Compound; Space group; Functional; Electron-phonon coupling λ
TcBe2 intermetallic; P6_3/mmc, No. 194; linear response in PBEsol; 0.45
In3Pb intermetallic; R-3m, No. 166; linear response in PBEsol; 1.23
LiIrAl2 intermetallic; Fm-3m, No. 225; linear response in PBEsol; 0.44
PtGe2; Pnnm; linear response in r²SCAN; 0.45
Ni5PdGaTe2 (nickel palladium gallium telluride); I4mm, No. 107; linear response in PBEsol; 0.25
LuCuSn intermetallic; P6_3mc, No. 186; linear response in PBEsol; 0.08
In5Sb (indium antimonide); C2/m, No. 12; linear response in PBEsol; 0.92
Mg2IrH4; C2/m; linear response in r²SCAN; 0.60